Simulation summary

Ba2Mg4Bi3Sb (barium magnesium bismuth antimonide) [#156] by derived from a search for surface states (r²SCAN) -> surface band gap as a percentage of the bulk gap at the semi-local level 100 %
wittichenite BiCu3S3 by derived from a search for surface states (r²SCAN+rVV10) -> surface band gap as a percentage of the bulk gap at the semi-local level 100 %